First-principles data

compound & system & theory & remark & stable charge with the Fermi level at the VBM of amorphous InGaZnO4 [e] & stable charge with the Fermi level at the CBM of amorphous InGaZnO4 [e] \\
\hline
In_Si near the a-SiO$_{2}$/a-InGaZnO$_{4}$ interface & a-SiO$_{2}$ side, 2.1 Å from interface 2, site with 4 O nearest neighbors & r2SCAN & one site in one model; shallow levels aren't counted; includes a wider rearrangement of the stack & 1 & -1 \\
Zn on Hf's site near the interface of amorphous HfO2 on amorphous InGaZnO4 & 5.5 Å into the amorphous HfO2 from interface 2, at a site bonded to 7 O & TASK & one site in one model; shallow levels aren't counted & 0.00 & -2 \\